compound  space group  method  result
BaZnBe<sub>2</sub>O<sub>4</sub>  P-62c  r2SCAN shifted to the HSE06 gap  refractive index at 589 nm (E ⊥ c) 1.86; refractive index at 589 nm for light polarized along c 1.82
KCuThSe3  Cmcm  r2SCAN+rVV10 shifted to the HSE06 gap  refractive index n along [100] at λ = 589 nm 2.70; RI at 589 nm (along b) 2.44; refractive index at 589 nm for light polarized along c 2.72
SrCuMg<sub>30</sub>O<sub>32</sub>  P4/mmm  r2SCAN shifted to the HSE06 gap  refractive index at 589 nm (E ⊥ c) 1.67; refractive index at 589 nm for light polarized along c 1.68
NbSeI  R3m  r2SCAN+rVV10 shifted to the HSE06 gap  refractive index at 589 nm (E ⊥ c) 2.95; refractive index at 589 nm for light polarized along c 3.05
YPSe<sub>2</sub>S<sub>2</sub>  P-1  r2SCAN+rVV10 shifted to the HSE06 gap  refractive index (589 nm, 28° from c) 2.46; refractive index for 589 nm light polarised at an angle of 31° to the b-axis 2.59; index of refraction at 589 nm along a principal axis tilted 13° from a 2.67
YAgW<sub>2</sub>O<sub>8</sub>  P2/c  r2SCAN shifted to the HSE06 gap  RI at 589 nm (along b) 2.20; index of refraction at 589 nm along a principal axis tilted 10° from a 2.23; refractive index (589 nm, 13° from c) 2.39
CsAgUSe<sub>3</sub>  Cmcm  r2SCAN+rVV10 shifted to the HSE06 gap  refractive index n along [100] at λ = 589 nm 2.78; RI at 589 nm (along b) 2.33; refractive index at 589 nm for light polarized along c 2.72
Na<sub>2</sub>Ag<sub>2</sub>HgCl<sub>6</sub>  C2/m  r2SCAN+rVV10 shifted to the HSE06 gap  index of refraction at 589 nm along a principal axis tilted 32° from a 1.93; RI at 589 nm (along b) 2.02; refractive index (589 nm, 50° from c) 2.03
Ca<sub>2</sub>AcRuO<sub>6</sub>  Pc  r2SCAN shifted to the HSE06 gap  index of refraction at 589 nm along a principal axis tilted 50° from a 2.28; refractive index (589 nm, 15° from c) 2.31; RI at 589 nm (along b) 2.33
BiPtF7  P21/c  r2SCAN shifted to the HSE06 gap+SOC  RI at 589 nm (along b) 1.82; index of refraction at 589 nm along a principal axis tilted 13° from a 1.85; refractive index (589 nm, 41° from c) 1.86
FrDyCdSe<sub>3</sub>  Cmcm  r2SCAN+rVV10 shifted to the HSE06 gap  refractive index n along [100] at λ = 589 nm 2.50; RI at 589 nm (along b) 2.38; refractive index at 589 nm for light polarized along c 2.54
Rb2PaI5Cl  I4mm  r2SCAN+rVV10 shifted to the HSE06 gap  refractive index at 589 nm (E ⊥ c) 1.88; refractive index at 589 nm for light polarized along c 1.85
Na2PbHgCl6  R3  r2SCAN+rVV10 shifted to the HSE06 gap  refractive index at 589 nm (E ⊥ c) 1.96; refractive index at 589 nm for light polarized along c 1.95
CuV<sub>2</sub>F<sub>12</sub>  P-1  r2SCAN+rVV10 shifted to the HSE06 gap  refractive index (589 nm, 9° from c) 1.75; refractive index for 589 nm light polarised at an angle of 21° to the b-axis 1.79; index of refraction at 589 nm along a principal axis tilted 41° from a 1.82
Al<sub>2</sub>S<sub>3</sub>  C2/m  r2SCAN shifted to the HSE06 gap  RI at 589 nm (along b) 2.41; index of refraction at 589 nm along a principal axis tilted 12° from a 2.43; refractive index (589 nm, 25° from c) 2.44
RbK2PdF6  P2_1/c  r2SCAN shifted to the HSE06 gap  refractive index (589 nm, 56° from c) 1.51; index of refraction at 589 nm along a principal axis tilted 25° from a 1.53; RI at 589 nm (along b) 1.54
UAmO<sub>4</sub>  R-3m  r2SCAN+U shifted to the HSE06 gap  refractive index at 589 nm (E ⊥ c) 2.48; refractive index at 589 nm for light polarized along c 2.81
Tl<sub>2</sub>OsBr<sub>2</sub>Cl<sub>4</sub>  C2/m  r2SCAN+rVV10 shifted to the HSE06 gap  index of refraction at 589 nm along a principal axis tilted 19° from a 2.29; refractive index (589 nm, 29° from c) 2.41; RI at 589 nm (along b) 2.44
BaSrH<sub>3</sub>Br  P3m1  r2SCAN shifted to the HSE06 gap  refractive index at 589 nm (E ⊥ c) 2.07; refractive index at 589 nm for light polarized along c 2.00
C14H12Cl6Si2  P-1  r2SCAN+rVV10 shifted to the HSE06 gap  refractive index for 589 nm light polarised at an angle of 52° to the b-axis 1.64; index of refraction at 589 nm along a principal axis tilted 40° from a 1.85; refractive index (589 nm, 38° from c) 1.91
PuP<sub>5</sub>  P2<sub>1</sub>/m  r2SCAN shifted to the HSE06 gap  index of refraction at 589 nm along a principal axis tilted 4° from a 4.28; RI at 589 nm (along b) 4.46; refractive index at 589 nm approximately along c* 4.50
V3O3(PO4)2  P21/c  r2SCAN+U shifted to the HSE06 gap  RI at 589 nm (along b) 2.01; index of refraction at 589 nm along a principal axis tilted 35° from a 2.05; refractive index (589 nm, 36° from c) 2.25
Sr2CaBiN  P4/mmm  r2SCAN+rVV10 shifted to the HSE06 gap  refractive index at 589 nm (E ⊥ c) 3.59; refractive index at 589 nm for light polarized along c 3.46
KCl2  C2/m  r2SCAN+rVV10 shifted to the HSE06 gap  refractive index (589 nm, 25° from c) 1.52; RI at 589 nm (along b) 1.53; index of refraction at 589 nm along a principal axis tilted 20° from a 2.48
CsLuSe<sub>2</sub>  P6<sub>3</sub>/mmc  r2SCAN+rVV10 shifted to the HSE06 gap  refractive index at 589 nm (E ⊥ c) 2.47; refractive index at 589 nm for light polarized along c 2.40
YVSe<sub>2</sub>S<sub>2</sub>  P-1  r2SCAN+rVV10 shifted to the HSE06 gap  refractive index for 589 nm light polarised at an angle of 45° to the b-axis 3.03; refractive index (589 nm, 40° from c) 3.19; index of refraction at 589 nm along a principal axis tilted 10° from a 3.56
Rb<sub>2</sub>NaFeO<sub>4</sub>  C2  r2SCAN+U shifted to the HSE06 gap  RI at 589 nm (along b) 1.86; index of refraction at 589 nm along a principal axis tilted 5° from a 1.89; refractive index at 589 nm approximately along c* 2.05
NaLi<sub>2</sub>LaCl<sub>6</sub>  R3  r2SCAN shifted to the HSE06 gap  refractive index at 589 nm (E ⊥ c) 1.69; refractive index at 589 nm for light polarized along c 1.68
CsRb<sub>2</sub>Cd<sub>2</sub>Cl<sub>7</sub>  I4/mmm  r2SCAN+rVV10 shifted to the HSE06 gap  refractive index at 589 nm (E ⊥ c) 1.74; refractive index at 589 nm for light polarized along c 1.75
RbFe(SeO<sub>3</sub>)(SeO<sub>4</sub>)  R-3m  r2SCAN+U shifted to the HSE06 gap  refractive index at 589 nm (E ⊥ c) 1.88; refractive index at 589 nm for light polarized along c 1.75
SrCI  C2/m  r2SCAN+rVV10 shifted to the HSE06 gap  index of refraction at 589 nm along a principal axis tilted 33° from a 1.89; refractive index (589 nm, 34° from c) 1.93; RI at 589 nm (along b) 2.03
C10H24CoN2O16S2  P-1  r2SCAN+U+rVV10 shifted to the HSE06 gap  index of refraction at 589 nm along a principal axis tilted 30° from a 1.54; refractive index for 589 nm light polarised at an angle of 44° to the b-axis 1.72; refractive index for 589 nm light polarised at an angle of 47° to the b-axis 1.86